First-principles data

When S vacancy in BaAgSF (space group P4/nmm) is calculated with r2SCAN with HSE06 band edges (remark: further charges may be stable), the emission linewidth at 300 K for electron capture by the +2 charge state is 0.50 eV.